r2SCAN+D3(BJ)-ATM predicts that neutral P on the Zn site in tetragonal Zn₂PBr in #115 (32-atom supercell) has a net spin moment of the cell of 1 μB and a largest spin moment on one atom of 0.367 μB.
LDA gives a neutral Ca vacancy in rhombohedral CaGeO₃ in #148 (40-atom supercell) a net spin moment of the cell of 2 μB and a largest spin moment on one atom of 0.259 μB.
GGA-PBEsol gives a neutral S vacancy (next to 3 Zn) in a sheet of ZnIn2S4 (28-atom cell) (remark: doubtful: the moment doesn't fit the electron count, so bands are partly filled on this k-mesh) a net spin moment of the cell of 0.949 μB and a largest spin moment on one atom of 0.064 μB.
GGA-PBEsol gives K-site Pb in monoclinic KLaSiS₄ in #4 (site fraction 1/4) a net spin moment of the cell of 1 μB and a largest spin moment on one atom of 0.206 μB.
TASK predicts that Si-site W (site 4 of 8) in 24R-SiC (with 12.5% tungsten) (remark: doubtful: the moment doesn't fit the electron count, so bands are partly filled on this k-mesh) has a net spin moment of the cell of 1.596 μB and a largest spin moment on one atom of 0.989 μB.
r2SCAN+D3(BJ)-ATM gives a neutral Ga vacancy (site 1 of 2) in trigonal scandium gallium aluminum nitride (Sc₃Ga₂Al₃N₈) in #156 (64-atom supercell) a net spin moment of the cell of 3 μB and a largest spin moment on one atom of 0.658 μB.
B3LYP predicts that a neutral As vacancy (next to 2 Al and 2 Ga) in monoclinic GaAl₅P₄As₂ in #8 (36-atom supercell) (remark: doubtful) has a net spin moment of the cell of 1 μB.
HSE predicts that N-site C (site 1 of 2) in trigonal manganese nitride (Mn₂N) in #162 (site fraction 1/9) has a net spin moment of the cell of 55.16 μB and a largest spin moment on one atom of 3.231 μB.
GGA-PBEsol gives Si-site W in chalcopyrite ZnSiP₂ (site fraction 1/8) (remark: doubtful: the moment doesn't fit the electron count, so bands are partly filled on this k-mesh) a net spin moment of the cell of 1.108 μB and a largest spin moment on one atom of 0.607 μB.
GGA-PBEsol gives neutral Cu at an interstitial site in trigonal sodium barium gallium fluoride (NaBaGaF₆) in #149 (27-atom supercell) a net spin moment of the cell of 1 μB and a largest spin moment on one atom of 0.404 μB.
GGA-PBEsol gives a neutral P-on-Ge antisite in PbGeP2O8 in C2/c (48-atom cell) a net spin moment of the cell of 1 μB and a largest spin moment on one atom of 0.270 μB.
GGA-PBEsol gives O-site P (next to 4 Sc) in monoclinic scandium oxide (ScO₂) in #12 (site fraction 1/16) a net spin moment of the cell of 1 μB and a largest spin moment on one atom of 0.161 μB.